Simulation summary

Compound; Space group; System; Theory; Remark; Result
cubic MgO; #225; P_O center, neutral, 1 unpaired electron, 1e20 defects/cm³; PBEsol (partly with r2SCAN force constants) + T-matrix and Boltzmann transport; "the same calculation in r2SCAN missed its lab check; leaves out scattering by the defect's spin or reorientation; the change in the bonds probably reaches beyond the atoms calculated; sensitive to a small gap between the defect's levels"; "mean phonon-defect scattering rate from the mass change alone (2 THz) 0.037 ns⁻¹; mean phonon-defect scattering rate from the mass change alone (3 THz) 0.20 ns⁻¹; mean phonon-defect scattering rate from the mass change alone (4 THz) 0.67 ns⁻¹; mean phonon-defect scattering rate from the mass change alone (6 THz) 4.4 ns⁻¹; mean phonon-defect scattering rate from the mass change alone (8 THz) 10 ns⁻¹; mean phonon-defect scattering rate from the mass change alone (12 THz) 20 ns⁻¹"
3C-SiC; #216; La_Si center, charge -1, no free-carrier scattering, 1e20 defects/cm³; PBEsol (partly with r2SCAN force constants) + T-matrix and Boltzmann transport; "the same calculation in r2SCAN missed its lab check on dopants that give free carriers; from a small supercell, whose images affect the defect strongly"; "mean phonon-defect scattering rate from the mass change alone (2 THz) 1.7 ns⁻¹; mean phonon-defect scattering rate from the mass change alone (3 THz) 16 ns⁻¹; mean phonon-defect scattering rate from the mass change alone (4 THz) 190 ns⁻¹; mean phonon-defect scattering rate from the mass change alone (6 THz) 170 ns⁻¹; mean phonon-defect scattering rate from the mass change alone (8 THz) 70 ns⁻¹; mean phonon-defect scattering rate from the mass change alone (12 THz) 65 ns⁻¹"
corundum-type Ga₂O₃; -; As_O center, charge -1, no free-carrier scattering, 1e20 defects/cm³; PBEsol (partly with r2SCAN force constants) + T-matrix and Boltzmann transport; the same calculation in r2SCAN missed its lab check on dopants that give free carriers; "mean phonon-defect scattering rate from the mass change alone (1.5 THz) 0.20 ns⁻¹; mean phonon-defect scattering rate from the mass change alone (2 THz) 0.71 ns⁻¹; mean phonon-defect scattering rate from the mass change alone (3 THz) 5.1 ns⁻¹; mean phonon-defect scattering rate from the mass change alone (4 THz) 11 ns⁻¹; mean phonon-defect scattering rate from the mass change alone (6 THz) 15 ns⁻¹; mean phonon-defect scattering rate from the mass change alone (8 THz) 20 ns⁻¹"
diamond (C); -; Sn_C center, neutral, 1e20 defects/cm³; r2SCAN + T-matrix and Boltzmann transport; this method missed its lab check; "mean phonon-defect scattering rate from the mass change alone (4 THz) 6.2 ns⁻¹; mean phonon-defect scattering rate from the mass change alone (6 THz) 110 ns⁻¹; mean phonon-defect scattering rate from the mass change alone (8 THz) 920 ns⁻¹; mean phonon-defect scattering rate from the mass change alone (12 THz) 110 ns⁻¹; mean phonon-defect scattering rate from the mass change alone (16 THz) 60 ns⁻¹; mean phonon-defect scattering rate from the mass change alone (24 THz) 76 ns⁻¹"
zinc-blende InP; -; Sb_In center, charge +2, no free-carrier scattering, 1e20 defects/cm³; HSE06 (partly with r2SCAN force constants) + T-matrix and Boltzmann transport; the same calculation in r2SCAN missed its lab check on dopants that give free carriers; "mean phonon-defect scattering rate from the mass change alone (0.5 THz) 0.00017 ns⁻¹; mean phonon-defect scattering rate from the mass change alone (1 THz) 0.0039 ns⁻¹; mean phonon-defect scattering rate from the mass change alone (1.5 THz) 0.044 ns⁻¹; mean phonon-defect scattering rate from the mass change alone (2 THz) 0.38 ns⁻¹; mean phonon-defect scattering rate from the mass change alone (3 THz) 0.42 ns⁻¹"
diamond-cubic Ge; -; S_Ge center, neutral, 1e20 defects/cm³; PBEsol (partly with r2SCAN force constants) + T-matrix and Boltzmann transport; "the same calculation in r2SCAN missed its lab check; rough, as its electronic state depends on the k-points; the host's gap nearly or wholly closes in this functional; the force constants are rough"; "mean phonon-defect scattering rate from the mass change alone (0.5 THz) 0.0043 ns⁻¹; mean phonon-defect scattering rate from the mass change alone (1 THz) 0.074 ns⁻¹; mean phonon-defect scattering rate from the mass change alone (1.5 THz) 0.54 ns⁻¹; mean phonon-defect scattering rate from the mass change alone (2 THz) 3.6 ns⁻¹; mean phonon-defect scattering rate from the mass change alone (3 THz) 16 ns⁻¹; mean phonon-defect scattering rate from the mass change alone (4 THz) 3.3 ns⁻¹"
ZB InAs; -; C_As center, charge -1, no free-carrier scattering, 1e20 defects/cm³; HSE06 (partly with r2SCAN force constants) + T-matrix and Boltzmann transport; the same calculation in r2SCAN missed its lab check on dopants that give free carriers; "mean phonon-defect scattering rate from the mass change alone (0.5 THz) 0.016 ns⁻¹; mean phonon-defect scattering rate from the mass change alone (1 THz) 0.31 ns⁻¹; mean phonon-defect scattering rate from the mass change alone (1.5 THz) 3.1 ns⁻¹; mean phonon-defect scattering rate from the mass change alone (2 THz) 10 ns⁻¹"
wurtzite InN; -; Sb_In center, charge +2, no free-carrier scattering, 1e20 defects/cm³; HSE06 (partly with r2SCAN force constants) + T-matrix and Boltzmann transport; the same calculation in r2SCAN missed its lab check on dopants that give free carriers; "mean phonon-defect scattering rate from the mass change alone (0.5 THz) 6.6e-05 ns⁻¹; mean phonon-defect scattering rate from the mass change alone (1 THz) 0.0011 ns⁻¹; mean phonon-defect scattering rate from the mass change alone (1.5 THz) 0.0064 ns⁻¹; mean phonon-defect scattering rate from the mass change alone (2 THz) 0.025 ns⁻¹; mean phonon-defect scattering rate from the mass change alone (3 THz) 0.34 ns⁻¹; mean phonon-defect scattering rate from the mass change alone (4 THz) 0.40 ns⁻¹"
wurtzite ZnO; -; Cd_Zn center, neutral, 1e20 defects/cm³; r2SCAN + T-matrix and Boltzmann transport; "this method missed its lab check; the longest shear waves are probably too slow"; "mean phonon-defect scattering rate from the mass change alone (0.5 THz) 0.0066 ns⁻¹; mean phonon-defect scattering rate from the mass change alone (1 THz) 0.11 ns⁻¹"
wurtzite AlN; P63mc; Fe on Al's site, neutral, 5 unpaired electrons, 1e20 defects/cm³; r2SCAN + T-matrix and Boltzmann transport; "this method missed its lab check; leaves out scattering by the defect's spin or reorientation"; "mean phonon-defect scattering rate from the mass change alone (2 THz) 0.14 ns⁻¹; mean phonon-defect scattering rate from the mass change alone (3 THz) 0.87 ns⁻¹; mean phonon-defect scattering rate from the mass change alone (4 THz) 3.7 ns⁻¹; mean phonon-defect scattering rate from the mass change alone (6 THz) 53 ns⁻¹; mean phonon-defect scattering rate from the mass change alone (8 THz) 53 ns⁻¹; mean phonon-defect scattering rate from the mass change alone (12 THz) 41 ns⁻¹"
rhombohedral ZnInGaO₄; #160; Na_Ga center, ordered model, charge -2, no free-carrier scattering, 1e20 defects/cm³; HSE06 (partly with r2SCAN force constants) + T-matrix and Boltzmann transport; "the same calculation in r2SCAN missed its lab check on dopants that give free carriers; the real, disordered material conducts heat much less well"; "mean phonon-defect scattering rate from the mass change alone (0.5 THz) 0.0024 ns⁻¹; mean phonon-defect scattering rate from the mass change alone (1 THz) 0.035 ns⁻¹; mean phonon-defect scattering rate from the mass change alone (1.5 THz) 0.18 ns⁻¹; mean phonon-defect scattering rate from the mass change alone (2 THz) 0.50 ns⁻¹; mean phonon-defect scattering rate from the mass change alone (3 THz) 0.74 ns⁻¹; mean phonon-defect scattering rate from the mass change alone (4 THz) 3.1 ns⁻¹"
alpha-Al₂O₃; #167; S_O center, neutral, 1e20 defects/cm³; PBEsol (partly with r2SCAN force constants) + T-matrix and Boltzmann transport; the same calculation in r2SCAN missed its lab check; "mean phonon-defect scattering rate from the mass change alone (2 THz) 0.029 ns⁻¹; mean phonon-defect scattering rate from the mass change alone (3 THz) 0.16 ns⁻¹; mean phonon-defect scattering rate from the mass change alone (4 THz) 0.57 ns⁻¹; mean phonon-defect scattering rate from the mass change alone (6 THz) 5.0 ns⁻¹; mean phonon-defect scattering rate from the mass change alone (8 THz) 16 ns⁻¹; mean phonon-defect scattering rate from the mass change alone (12 THz) 27 ns⁻¹"